Q: What does Boltzmann equation in r2SCAN give for monoclinic Mn5O8 (C2/m) (remark: without scattering by spins)?
A: The ratio of κL in the most conductive direction to that in the least conductive at room temperature (Boltzmann transport, r²SCAN) is 1.77, the lattice thermal conductivity along the least conductive direction at room temperature (BTE, r2SCAN) is 8.35 W m-1 K-1 and the r²SCAN-calculated mean κph at room temperature is 12.4 W m-1 K-1.

Q: What does Boltzmann equation in r2SCAN+rVV10 give for rhombohedral Mn3NaI8 (R-3m) (remark: without scattering by electrons or spins; metallic, and in good metals electrons carry most of the heat; the lattice part leaves out scattering by electrons, so may be too high)?
A: The ratio of κL in the most conductive direction to that in the least conductive at room temperature (Boltzmann transport, r²SCAN) is 2.85, the lattice thermal conductivity along the least conductive direction at room temperature (BTE, r2SCAN) is 0.41 W m-1 K-1 and the directionally averaged lattice thermal conductivity κL at room temperature from the r2SCAN phonon BTE is 0.92 W m-1 K-1.

Task: estimate the Boltzmann equation in r2SCAN result for rhombohedral PdHf4C3 (R-3m) (remark: without scattering by electrons; metallic, and in good metals electrons carry most of the heat; the lattice part leaves out scattering by electrons, so may be too high).
Answer: ratio of κL in the most conductive direction to that in the least conductive at room temperature (Boltzmann transport, r²SCAN) 2.56, lattice thermal conductivity along the least conductive direction at room temperature (BTE, r2SCAN) 2.56 W m-1 K-1 and directionally averaged lattice thermal conductivity κL at room temperature from the r2SCAN phonon BTE 5.22 W m-1 K-1

Q: What does Boltzmann equation in r2SCAN give for tetragonal ZnMg14CaO16 (I4/mmm)?
A: The ratio of κL in the most conductive direction to that in the least conductive at room temperature (Boltzmann transport, r²SCAN) is 1.01, the lattice thermal conductivity along the least conductive direction at room temperature (BTE, r2SCAN) is 17.11 W m-1 K-1, the average phonon linewidth-to-frequency ratio at room temperature from the Boltzmann transport equation with r2SCAN is 1.05 %, the directionally averaged lattice thermal conductivity κL at room temperature from the r2SCAN phonon BTE is 17.17 W m-1 K-1 and the average lattice thermal conductivity at room temperature for a grain size of 20 nm (r2SCAN) is 5.58 W m-1 K-1.

Task: estimate the Boltzmann equation in r2SCAN result for Cu6ZnFe2Sn3S12 (I-4) (remark: without scattering by spins).
Answer: ratio of κL in the most conductive direction to that in the least conductive at room temperature (Boltzmann transport, r²SCAN) 1.15, lattice thermal conductivity along the least conductive direction at room temperature (BTE, r2SCAN) 7.08 W m-1 K-1 and r²SCAN-calculated mean κph at room temperature 7.79 W m-1 K-1

Q: What does Boltzmann equation in r2SCAN+rVV10 give for rhombohedral bismuth antimonide (R3m) (remark: without scattering by electrons)?
A: The ratio of κL in the most conductive direction to that in the least conductive at room temperature (Boltzmann transport, r²SCAN) is 1.73, the minimum over directions of the lattice thermal conductivity (LTC) at room temperature using r²SCAN with a dispersion correction is 3.118 W m-1 K-1 and the directionally averaged lattice thermal conductivity κL at room temperature from the r2SCAN phonon BTE is 4.64 W m-1 K-1.

Q: What does Boltzmann equation in r2SCAN give for CaGd2Te4 (P2/m) (remark: without scattering by spins)?
A: The ratio of κL in the most conductive direction to that in the least conductive at room temperature (Boltzmann transport, r²SCAN) is 2.19, the lattice thermal conductivity along the least conductive direction at room temperature (BTE, r2SCAN) is 1.60 W m-1 K-1 and the r²SCAN-calculated mean κph at room temperature is 2.64 W m-1 K-1.

Q: What does Boltzmann equation in r2SCAN give for CuMn4GaS8 (F-43m) (remark: without scattering by electrons or spins; metallic, and in good metals electrons carry most of the heat; the lattice part leaves out scattering by electrons, so may be too high)?
A: The ratio of κL in the most conductive direction to that in the least conductive at room temperature (Boltzmann transport, r²SCAN) is 1.00, the lattice thermal conductivity along the least conductive direction at room temperature (BTE, r2SCAN) is 6.01 W m-1 K-1 and the r²SCAN-calculated mean κph at room temperature is 6 W m-1 K-1.

Task: estimate the Boltzmann equation in r2SCAN+rVV10 result for ZrMoN2 (Pnma) (remark: without scattering by electrons; metallic, and in good metals electrons carry most of the heat; the lattice part leaves out scattering by electrons, so may be too high).
Answer: ratio of κL in the most conductive direction to that in the least conductive at room temperature (Boltzmann transport, r²SCAN) 1.53, lattice thermal conductivity along the least conductive direction at room temperature (BTE, r2SCAN) 13.84 W m-1 K-1, directionally averaged lattice thermal conductivity κL at room temperature from the r2SCAN phonon BTE 16.33 W m-1 K-1 and average lattice thermal conductivity at room temperature for a grain size of 20 nm (r2SCAN+rVV10) 6.22 W m-1 K-1

Q: What does Boltzmann equation in r2SCAN+rVV10 give for Mg2Ga2TeS4 (P-3m1) (remark: without scattering by electrons; metallic, and in good metals electrons carry most of the heat; the lattice part leaves out scattering by electrons, so may be too high)?
A: The ratio of κL in the most conductive direction to that in the least conductive at room temperature (Boltzmann transport, r²SCAN) is 7.38, the lattice thermal conductivity along the least conductive direction at room temperature (BTE, r2SCAN) is 1.10 W m-1 K-1 and the directionally averaged κL at room temperature (r2SCAN, with vdW corrections for layers and chains) is 5.76 W m-1 K-1.

Q: What does Boltzmann equation in r2SCAN give for orthorhombic PdY3O (Cmcm) (remark: without scattering by electrons; metallic, and in good metals electrons carry most of the heat; the lattice part leaves out scattering by electrons, so may be too high)?
A: The ratio of κL in the most conductive direction to that in the least conductive at room temperature (Boltzmann transport, r²SCAN) is 1.54, the lattice thermal conductivity along the least conductive direction at room temperature (BTE, r2SCAN) is 1.69 W m-1 K-1 and the r²SCAN-calculated mean κph at room temperature is 2.1 W m-1 K-1.

Task: estimate the Boltzmann equation in r2SCAN+rVV10 result for orthorhombic CdGdCsTe3 (Cmcm) (remark: without scattering by spins).
Answer: ratio of κL in the most conductive direction to that in the least conductive at room temperature (Boltzmann transport, r²SCAN) 3.30, lattice thermal conductivity along the least conductive direction at room temperature (BTE, r2SCAN) 0.45 W m-1 K-1 and average lattice thermal conductivity at room temperature (r2SCAN+rVV10) 0.992 W m-1 K-1

Q: What does Boltzmann equation in r2SCAN+rVV10 give for chalcopyrite CdSnAs2 (I-42d) (remark: without scattering by electrons)?
A: The ratio of κL in the most conductive direction to that in the least conductive at room temperature (Boltzmann transport, r²SCAN) is 1.00, the lattice thermal conductivity along the least conductive direction at room temperature (BTE, r2SCAN) is 7.96 W m-1 K-1 and the directionally averaged lattice thermal conductivity κL at room temperature from the r2SCAN phonon BTE is 7.97 W m-1 K-1.
Experiment gives it a thermal conductivity of 4 W/(m K) (chalcopyrite, 300 K).

Task: estimate the Boltzmann equation in r2SCAN result for monoclinic Zn2Sr3P4 (C2/m) (remark: without scattering by electrons).
Answer: ratio of κL in the most conductive direction to that in the least conductive at room temperature (Boltzmann transport, r²SCAN) 1.43, lattice thermal conductivity along the least conductive direction at room temperature (BTE, r2SCAN) 2.77 W m-1 K-1 and r²SCAN-calculated mean κph at room temperature 3.32 W m-1 K-1

Q: What does Boltzmann equation in r2SCAN give for tetragonal Ga2AgNaO4 (I-4)?
A: The ratio of κL in the most conductive direction to that in the least conductive at room temperature (Boltzmann transport, r²SCAN) is 1.18, the lattice thermal conductivity along the least conductive direction at room temperature (BTE, r2SCAN) is 2.96 W m-1 K-1, the mean phonon Γ/ω (r2SCAN, 300 K) is 3.1 % and the directionally averaged lattice thermal conductivity κL at room temperature from the r2SCAN phonon BTE is 3.31 W m-1 K-1.

Task: estimate the Boltzmann equation in r2SCAN+rVV10 result for NaMo3Se3 (P63/m) (remark: without scattering by electrons).
Answer: ratio of κL in the most conductive direction to that in the least conductive at room temperature (Boltzmann transport, r²SCAN) 12.57, lattice thermal conductivity along the least conductive direction at room temperature (BTE, r2SCAN) 0.72 W m-1 K-1 and average lattice thermal conductivity at room temperature (r2SCAN+rVV10) 3.48 W m-1 K-1

Task: estimate the Boltzmann equation in r2SCAN result for orthorhombic europium thioaluminate (Cccm) (remark: without scattering by spins).
Answer: ratio of κL in the most conductive direction to that in the least conductive at room temperature (Boltzmann transport, r²SCAN) 3.84, lattice thermal conductivity along the least conductive direction at room temperature (BTE, r2SCAN) 2.07 W m-1 K-1 and r²SCAN-calculated mean κph at room temperature 4.05 W m-1 K-1

Task: estimate the Boltzmann equation in r2SCAN result for KGdTe2 (R-3m) (remark: without scattering by spins).
Answer: ratio of κL in the most conductive direction to that in the least conductive at room temperature (Boltzmann transport, r²SCAN) 2.12, lattice thermal conductivity along the least conductive direction at room temperature (BTE, r2SCAN) 1.60 W m-1 K-1, directionally averaged lattice thermal conductivity κL at room temperature from the r2SCAN phonon BTE 2.78 W m-1 K-1 and average lattice thermal conductivity at room temperature for a grain size of 50 nm (r2SCAN) 2 W m-1 K-1

Q: What does Boltzmann equation in r2SCAN give for trigonal PbGe2O6 (P-31m)?
A: The ratio of κL in the most conductive direction to that in the least conductive at room temperature (Boltzmann transport, r²SCAN) is 1.05, the lattice thermal conductivity along the least conductive direction at room temperature (BTE, r2SCAN) is 18.54 W m-1 K-1, the mean phonon Γ/ω (r2SCAN, 300 K) is 1.0 % and the directionally averaged lattice thermal conductivity κL at room temperature from the r2SCAN phonon BTE is 19.12 W m-1 K-1.

Q: What does Boltzmann equation in r2SCAN give for tetragonal SnBeAg2Te4 (I-42m) (remark: without scattering by electrons)?
A: The ratio of κL in the most conductive direction to that in the least conductive at room temperature (Boltzmann transport, r²SCAN) is 1.37, the lattice thermal conductivity along the least conductive direction at room temperature (BTE, r2SCAN) is 1.73 W m-1 K-1 and the r²SCAN-calculated mean κph at room temperature is 2.16 W m-1 K-1.

Task: estimate the Boltzmann equation in r2SCAN+rVV10 result for tetragonal SnHgAg2Te4 (I-42m) (remark: without scattering by electrons).
Answer: ratio of κL in the most conductive direction to that in the least conductive at room temperature (Boltzmann transport, r²SCAN) 1.01, lattice thermal conductivity along the least conductive direction at room temperature (BTE, r2SCAN) 0.70 W m-1 K-1 and directionally averaged lattice thermal conductivity κL at room temperature from the r2SCAN phonon BTE 0.71 W m-1 K-1

Q: What does Boltzmann equation in r2SCAN give for cubic C12A7 electride (I-43d) (remark: without scattering by electrons; metallic, and in good metals electrons carry most of the heat; the lattice part leaves out scattering by electrons, so may be too high)?
A: The ratio of κL in the most conductive direction to that in the least conductive at room temperature (Boltzmann transport, r²SCAN) is 1.00, the lattice thermal conductivity along the least conductive direction at room temperature (BTE, r2SCAN) is 4.48 W m-1 K-1 and the r²SCAN-calculated mean κph at room temperature is 4.48 W m-1 K-1.

Q: What does Boltzmann equation in r2SCAN give for rhombohedral ordered Cd0.8Zn0.2O (R3m)?
A: The ratio of κL in the most conductive direction to that in the least conductive at room temperature (Boltzmann transport, r²SCAN) is 1.63, the lattice thermal conductivity along the least conductive direction at room temperature (BTE, r2SCAN) is 4.43 W m-1 K-1, the mean phonon Γ/ω (r2SCAN, 300 K) is 2.4 % and the directionally averaged lattice thermal conductivity κL at room temperature from the r2SCAN phonon BTE is 6.29 W m-1 K-1.

Q: What does Boltzmann equation in r2SCAN+rVV10 give for monoclinic SnZnCu2Te3Se (Cm) (remark: without scattering by electrons)?
A: The ratio of κL in the most conductive direction to that in the least conductive at room temperature (Boltzmann transport, r²SCAN) is 1.15, the lattice thermal conductivity along the least conductive direction at room temperature (BTE, r2SCAN) is 7.27 W m-1 K-1 and the directionally averaged lattice thermal conductivity κL at room temperature from the r2SCAN phonon BTE is 7.92 W m-1 K-1.